Simulation summary

surface reaction AlH(CH₃)₂Cl* + RuCl₃* ⟶ Al(CH₃)₂Cl* + RuHCl₃* on the Al/Ru-terminated RuAl(110) slab
functional: harmonic transition-state theory on RPBE//rev-vdW-DF2
remark: an earlier saddle may be higher
log10 of the forward rate coefficient in s⁻¹ per surface site at 200 °C, for unit coverages of the reactants: 11.5
log10 of the forward rate coefficient in s⁻¹ per surface site at 300 °C, for unit coverages of the reactants: 11.4
log10 of the forward rate coefficient in s⁻¹ per surface site at 400 °C, for unit coverages of the reactants: 11.4
log10(k_rev/s⁻¹) at 300 °C, per site at unit coverages: 4.1